Calculated properties

Compound	Space group	Case	Method	Remark	Result	measured
monoclinic Li$_4$SO$_3$H$_4$	Pm	-	DFT-PBEsol	-	average ε$_∞$ 2.908; n$_∞$ (orientational average) 1.705	-
L12 Fe$_3$Pt	-	Ge on the Fe site, site fraction 1/24	vdW-DF2	doubtful: it includes the strain energy of another functional's geometry	substitution energy 0.4 eV	-
rhombohedral Ag$_3$Al$_4$(11-20) surface	R-3m	4.4 Å thick layer	DFT (r2SCAN)	doubtful: the cells may differ in a second way, such as a distortion that only some of them made, so their differences needn't come from the stated change	surface energy γ 1.0 J m⁻²	-
trigonal SnPtS$_2$Te$_2$	P3m1	Cl on the S site (site 1 of 2), site fraction 1/8	r²SCAN+D3(BJ)	-	N(E) within ~0.4 eV of E$_F$ 0.352 states/eV per atom	-
hexagonal CaPtGe(10-10) surface	P-62m	18.2 Å thick layer	rev-vdW-DF2	-	N(E) within ~0.2 eV of E$_F$ 0.436 states/eV per atom	-
rhombohedral Rb$_2$ScInBr$_6$	R-3	-	hybrid DFT (HSE06)	-	calculated widest band gap in the vicinity of the Fermi level 3.565 eV; calculated gap between the highest occupied and lowest unoccupied levels 3.565 eV	-
hexagonal Zr$_2$TiAl$_3$	P6$_3$/mmc	neutral Ti-site vacancy, calculated in a cell of 36 atoms	DFT (r2SCAN)	-	largest displacement of a host atom 0.096 Å	-
orthorhombic TaCo$_2$B$_4$	Immm	-	BEEF-vdW	doubtful: it includes the strain energy of another functional's geometry	E$_{form}$ -0.5 eV atom⁻¹	-
hexagonal La$_2$Cu$_6$P$_3$(10-10) surface	P-62m	18.5 Å thick layer	hybrid DFT (HSE06)	-	WF 2.8 eV	-
tetragonal CaMg$_4$Pd$_2$(001) surface	P4$_2$/mnm	8.8 Å thick layer	SCAN+rVV10	doubtful	N(E) within ~0.2 eV of E$_F$ 0.538 states/eV per atom	-
monoclinic ordered In$_{0.5}$Al$_{0.5}$Se(010) surface	Cc	13.0 Å thick layer	BEEF-vdW	-	calculated minimum direct band gap 1.536 eV	-
zinc-blende BeSe	F-43m	Sn substituting for Be, 1 in 16	evGW0@r²SCAN	-	calculated widest band gap in the vicinity of the Fermi level 1.618 eV; calculated gap between the highest occupied and lowest unoccupied levels 1.558 eV	undoped BeSe (F-43m): band gap 4.2 eV
In2Ga2AsSb3	P3m1	(11-20) surface, 4.4 Å film	MACE-MPA-0 (machine-learned potential)	-	surface energy γ 0.3 J m⁻²	-
rhombohedral Rb$_3$Na$_2$AuSb$_2$	R-3m	Bi on the Sb site, site fraction 1/8	HSE12s	-	calculated widest band gap in the vicinity of the Fermi level 1.212 eV; calculated gap between the highest occupied and lowest unoccupied levels 1.212 eV	-
monoclinic In$_7$GaAs$_4$Sb$_4$	Pm	-	hybrid DFT (HSE06)	-	calculated gap between the highest occupied and lowest unoccupied levels 0.017 eV	-
SrIrCoSi2	I-4m2	-	SevenNet-0 (machine-learned potential)	-	average volume per atom 18 A^3/atom	-